Simulation summary

[r2SCAN ΔSCF on r2SCAN+rVV10 geometries] Si0.5Ge0.5(100)-(2×1), with one Cl on each dimer atom, Si atom (in C6H16NSi; bonded to 2 H and N, and to Cl of the surface) of reacted SiH3(NiPr2) (split into C6H16ClNSi (with Cl from the slab, with no bond to the surface) and H (on Ge)), coverage 0.82 per nm² (remark: not checked against measurements; one random arrangement of the alloy; other products may be lower): core-level Si 2p3/2 binding-energy shift (relative to Si bonded to 3 H and N in gaseous SiH3(NiPr2)) = -0.03 eV, initial-state part of the Si 2p3/2 shift (relative to Si bonded to 3 H and N in gaseous SiH3(NiPr2)) = 1.38 eV, final-state (screening) part of the Si 2p3/2 shift (relative to Si bonded to 3 H and N in gaseous SiH3(NiPr2)) = -1.41 eV
[all-electron r2SCAN ΔSCF on r2SCAN+rVV10 geometries] gaseous trichlorosilane (SiHCl3), Si atom (bonded to H and 3 Cl), isolated molecule: core-level Si 2p3/2 binding-energy shift (relative to Si bonded to 4 H in gaseous SiH4) = 2.27 eV